Simulation summary

With DFT-r2SCAN, we obtain for HfCdSiO5 (C2/c) an electron effective mass mn* (density of states) of 0.44 m_e, an effective density of states in the conduction band at 300 K of 7.4e+18 cm^-3, an energy offset of the second conduction band from the first of 2.24 eV, an effective mass of holes of 3.3 m_e, a m*_DOS,h of 7.9 m_e and a valence band effective density of states Nv at 300 K of 5.6e+20 cm^-3.

With DFT-r2SCAN, we obtain for Sr5Ag2Sn (I4/mcm) a Sr 4d partial density of states at the Fermi level per eV per Sr atom of 0.44, an Ag 4d partial density of states at the Fermi level per eV per Ag atom of 0.019, a Sn 5s partial density of states at the Fermi level per eV per Sn atom of 0.013 and a Sn 5p partial density of states at the Fermi level per eV per Sn atom of 0.63.

With DFT-r2SCAN, we obtain for Zn3Ta2O8 (C2/c) a hole effective mass along [010] of 3.2 m_e, a hole eff. mass (7° from a) of 4.7 m_e and an effective mass of holes at 7° to the ab-plane normal of 15 m_e.

Calculations on K2SrCeF8 (I-4m2) with DFT-r2SCAN yield an electron occupation of the 2p subshell per fluorine atom of 5.6 and a band center ε_2p − E_VBM of occupied F states of -1.06 eV.

With DFT-r2SCAN, we obtain for GdTa3O9 (P-1) a Gd spin moment magnitude (with SOC) of 6.84 μ_B.

With DFT-r2SCAN, we obtain for PtYbP (P-6m2) an Im ε_inter at ħω = 3 eV of 7.9 and an Im ε_inter at ħω = 5 eV of 7.1.

Calculations on IrEuSi3 (I4mm) with DFT-r2SCAN yield a bulk modulus B0 of 122 GPa.

With DFT-r2SCAN, we obtain for Ag3Pd3IrO8 (C2/m) a mean atomic volume of 13.7 Å^3/atom.

With r²SCAN+rVV10, we obtain for AgSn2GeAs4 (I-42m) a real dielectric function ε1(633 nm) of 13 and an absorptive part ε2 of the complex permittivity for 633 nm light of 11.

With DFT-r2SCAN, we obtain for Al4Ni2ScCa (Amm2) an absolute value of the nuclear quadrupole coupling constant of scandium of 20.5 MHz and a Sc NQR frequency ν_NQR (highest line) of 4.15 MHz.

Calculations on CaPd5Au7 (Imm2) with DFT-r2SCAN yield an unscreened Drude ħω_p of 4.54 eV, a minimum Drude plasma frequency over polarization directions of 4.35 eV, a quasi-static Q_LSPR (−ε1/ε2) at 633 nm of 0.34, a solar absorptivity of the opaque material of 37 %, a fraction of daylight transmitted by a 10-nm-thick film of 31 % and a hyperbolic spectral bandwidth Δ(ħω) of 0.00 eV.

Calculations on ZnWTa2 (P4/mmm) with DFT-r2SCAN yield a Ta 5d partial density of states at the Fermi level per eV per Ta atom of 0.33, a W 5d partial density of states at the Fermi level per eV per W atom of 0.22 and a Zn 3d partial density of states at the Fermi level per eV per Zn atom of 0.009.

Calculations on Ti3Si (I4/mmm) with DFT-r2SCAN yield a ΔHf of -0.44 eV per atom.

Calculations on Y5Sn (Cmmm) with DFT-r2SCAN yield an electric field gradient Vzz at Sn of -2.92 ×10²¹ V/m² and an EFG asymmetry (Sn) of 0.82.

Calculations on TiSbTe4 (C2/m) with r²SCAN+rVV10 yield a mean imaginary dielectric constant ε₂ due to interband transitions at wavelengths of 800 to 2500 nm of 19.

With r²SCAN shifted to the HSE06 gap, we obtain for NbKCsF6 (P-31c) a static index of refraction (electronic only) of 1.42, an ε∞ of 2.01, a real refractive index (589 nm) of 1.43, a long-wavelength birefringence of 0.011, a Δn at 589 nm of 0.012 and an E_onset (direct absorption, α = 1/μm) of 7.97 eV.

With DFT-r2SCAN, we obtain for Al3PtHf3Ge2 (P-62m) an Im ε_inter at ħω = 0.5 eV of 53, an Im ε_inter at ħω = 0.75 eV of 31, an Im ε_inter at ħω = 1 eV of 36, an Im ε_inter at ħω = 1.25 eV of 26, an Im ε_inter at ħω = 1.5 eV of 21 and an Im ε_inter at ħω = 2 eV of 24.

With DFT-r2SCAN, we obtain for Ga3AgCu4Y2 (P-4m2) a mean atomic volume of 17.2 Å^3/atom.

With r²SCAN+rVV10, we obtain for C9H12Br2CuN4O3 (P-1) a net spin moment of 0.00 μ_B/atom.

Calculations on AlGaAu2Y (P4/nmm) with DFT-r2SCAN yield a color coordinate L* of 79, a redness (a*) of 1, a CIE 1976 b* coordinate of 9 and a CIE 1976 a,b chroma of 9.

Calculations on Tl2CaMgCl6 (C2/m) with r²SCAN+rVV10 yield a dNN(Mg–Cl) of 2.48 Å, a dNN(Ca–Cl) of 2.68 Å and a dNN(Tl–Cl) of 3.20 Å.

With DFT-r2SCAN, we obtain for Pt2Pd5Mn2 (P-1) a mean atomic volume of 14.9 Å^3/atom.

Calculations on CrHfGe (I4/mmm) with DFT-r2SCAN yield a σ_abs/V for a small spherical nanoparticle in water at λ = 400–700 nm of 15 μm²/μm³ and a σ_abs/V for a small spherical nanoparticle in water at λ = 700–1350 nm of 4.8 μm²/μm³.

With DFT-r2SCAN, we obtain for OsAmBa2O6 (Fm-3m) an Im ε_inter at ħω = 0.5 eV of 6.4, an Im ε_inter at ħω = 0.75 eV of 4.7, an Im ε_inter at ħω = 1 eV of 4.2, an Im ε_inter at ħω = 1.25 eV of 5.0, an Im ε_inter at ħω = 1.5 eV of 6.1 and an Im ε_inter at ħω = 2 eV of 1.2.

With DFT-r2SCAN, we obtain for normal spinel magnesium aluminate an elastic modulus c11 of 283 GPa, an elastic modulus c12 of 159 GPa and an elastic modulus c44 of 154 GPa. When MgAl2O4 (Fd-3m) is measured, the C11 is 282.9 GPa (spinel, 293 K), the C12 is 155.4 GPa (spinel, single crystal, 298 K, adiabatic, synthetic crystal, ultrasonic pulse-echo-overlap) and the C44 is 154.8 GPa (spinel, 293 K).

Calculations on VTa2S6 (Cm) with r²SCAN+rVV10 shifted to the HSE06 gap yield a n(589 nm, E ⊥ ab) of 2.68, a refractive index at 589 nm for light polarized at 31° to b of 3.08 and a refractive index at 589 nm for light polarized at 31° to a of 3.31.

With r²SCAN+U, we obtain for Sr2DyPuO6 (P21/c) (remark: 4f levels left out) an energy above the hull (EAH) of 0.0 meV/atom, a mass density of 7.41 g/cm^3 and a μ_net without 4f moments of 0.00 μB per formula unit.

With DFT-r2SCAN, we obtain for RuCoNbSc (P4mm) an electron occupation of the 3d subshell per scandium atom of 1.9, a centre of gravity of the occupied Sc 3d states with respect to the Fermi energy of -2.05 eV, an electron occupation of the 4d subshell per niobium atom of 4.2, a centre of gravity of the occupied Nb 4d states with respect to the Fermi energy of -2.90 eV, an electron occupation of the 3d subshell per cobalt atom of 7.7 and a centre of gravity of the occupied Co 3d states with respect to the Fermi energy of -2.35 eV.

With r²SCAN+rVV10, we obtain for AuK2Br2Cl2 (Fmmm) a valence-band separation Ev1 − Ev2 within the VBM spin channel of 1.28 eV.

With DFT-r2SCAN, we obtain for Ag2LaSr (P4/mmm) a mean atomic volume of 28.9 Å^3/atom.

With DFT-r2SCAN, we obtain for ZnSc4S2 (Cmcm) a real dielectric function ε1(633 nm) of -0.99 and an absorptive part ε2 of the complex permittivity for 633 nm light of 14.

Calculations on C11H9NO2 (P-1) with r²SCAN + spin-orbit coupling yield a magnitude of the valence-band spin splitting of 0.00 meV, a valence-band spin-splitting constant of 0.00 eV Å, a CB spin splitting of 0.00 meV and a conduction-band spin-splitting coefficient α of 0.00 eV Å.